Computed values

bare (100)-oriented silicon surface with asymmetric dimers in a primitive (2×2) pattern, Cl atom (in Cl2Hf; bonded to Hf; one of 2 alike) of reacted HfCl4 (split into Cl2Hf (on Si) and 2 × Cl (on Si)), θ = 0.85 nm⁻² by r²SCAN ΔSCF on r²SCAN+rVV10 geometries (remark: not checked against measurements; other products may be lower) → Cl 2p3/2 XPS chemical shift referenced to the Cl atom bonded to Hf in the free HfCl4 molecule -2.02 eV, initial-state part of BE(Cl 2p3/2) − BE(2p3/2 of Hf-bonded Cl in HfCl4 gas) -0.32 eV, final-state relaxation contribution to the Cl 2p3/2 chemical shift from chlorine bonded to hafnium in the free HfCl4 molecule -1.70 eV